formula	space group	theory	DD-r2SCANH minimum direct gap minus fundamental gap [eV]
tetragonal K2TiCl6	I4/m	DD-r²SCANH	0.01
monoclinic RbTlC4O4	Cm	DD-r²SCANH with spin-orbit coupling	0.36
tetragonal HgCdGeTe4	I-4	DD-r²SCANH with spin-orbit coupling	0.00
monoclinic NbMoO5(OH)	Pc	DD-r²SCANH with spin-orbit coupling	0.02
tetragonal Na3LaOBr4	P4/nmm	DD-r²SCANH with spin-orbit coupling	0.00
monoclinic Pb3(CN2)S2	C2/m	DD-r²SCANH with spin-orbit coupling	0.21
orthorhombic CaZrO3	-	DD-r²SCANH with spin-orbit coupling	0.00
Cs2PtTe2	Immm	DD-r²SCANH with spin-orbit coupling	0.56
monoclinic In2Se3	Cc	DD-r²SCANH with spin-orbit coupling	0.00
monoclinic Ga3Te4Cl	Cm	DD-r²SCANH with spin-orbit coupling	0.04
LaThTaO6	P321	DD-r²SCANH with spin-orbit coupling	0.03
fluorite ThO2	-	DD-r²SCANH with spin-orbit coupling	0.09
monoclinic InTeCl	C2/m	DD-r²SCANH with spin-orbit coupling	0.20
tetragonal GaVO4	I41md	DD-r²SCANH with spin-orbit coupling	0.00
monoclinic SbPO4	P21/m	DD-r²SCANH with spin-orbit coupling	0.40
BaAl2Te4	P4/nbm	DD-r²SCANH with spin-orbit coupling	0.00
rhombohedral RbTaO3	R3m	DD-r²SCANH with spin-orbit coupling	0.56
orthorhombic SnGeSe2	Pmc21	DD-r²SCANH with spin-orbit coupling	0.30
rhombohedral Ag3CuI3Br	R3m	DD-r²SCANH with spin-orbit coupling	0.00
monoclinic KNO2	Cm	DD-r²SCANH	0.03
rhombohedral Pb3Se2Br2	R-3m	DD-r²SCANH with spin-orbit coupling	0.00
trigonal SrAlSiH	P3m1	DD-r²SCANH with spin-orbit coupling	0.63
orthorhombic Cs2HgS2	Pbam	DD-r²SCANH with spin-orbit coupling	0.07
tetragonal LiTl4F5	I4/m	DD-r²SCANH with spin-orbit coupling	0.00
hexagonal LiBeSb	P63mc	DD-r²SCANH with spin-orbit coupling	0.37
monoclinic K2LiNbO4	P21	DD-r²SCANH with spin-orbit coupling	0.03
monoclinic MgCd(SCN)4	Pc	DD-r²SCANH with spin-orbit coupling	0.02
triclinic Sb2(AsO4)(PO4)	P-1	DD-r²SCANH with spin-orbit coupling	0.37
beta-Na2ThF6	-	DD-r²SCANH with spin-orbit coupling	0.11
rhombohedral NaLiTa2N4	R-3m	DD-r²SCANH with spin-orbit coupling	0.66
tetragonal Al2TeO6	P42/mnm	DD-r²SCANH with spin-orbit coupling	0.00
monoclinic Na2Ca5I12	C2/m	DD-r²SCANH with spin-orbit coupling	0.07